Calculated properties

formula, space group, theory, remark, result
Ru5GeSi4, P4/mmm, PBEsol, -, heat of formation -0.63 eV per atom
Sr3Ga2O6, "I4/mmm, #139", HSE06, -, computed electronic band gap 2.87 eV
CaRu2SiGe, "I4mm, #107", r²SCAN, -, ρph(300 K) in the ab plane 18.30 μΩ·cm; phonon-limited electrical resistivity ρc at 300 K 45.88 μΩ·cm; λe-ph 0.184; electron MFP at 300 K 11.18 nm
Ti3NbRu4, "Pmmm, #47", PBEsol, without LO-TO splitting, highest-frequency Γ mode without LO–TO splitting 283 cm^-1
SrAsH, "R3m, #160", PBEsol, -, static dielectric constant 13.9
Be3Zn3S4Te2, "P3m1, #156", TASK, -, orientationally averaged effective hole mass (harmonic average) 0.374 m_0
Cr7Al2, "P-3m1, #164", HSE06, -, heat of formation 0.75 eV per atom
NaTlZnS2, "C2/m, #12", BEEF-vdW, -, atomic volume 25.4 Å³/atom